Ge5S2SeTe2 (space group Cm, No. 8), (010) face, film thickness 7.9 Å; WC; valence band maximum below the vacuum level 4.8 eV
ordered Ga0.6Al0.4P (space group Imm2, No. 44), (100) face, film thickness 7.7 Å; HSE; valence band maximum below the vacuum level 6.0 eV
In3AlAs4 (space group P3m1), (11-20) surface, 6.3 Å film; DFT-LDA; valence band maximum below the vacuum level 5.4 eV
TeO2 (space group Fdd2), (010) surface, 7.9 Å film; r²SCAN+D4; valence band maximum below the vacuum level 6.4 eV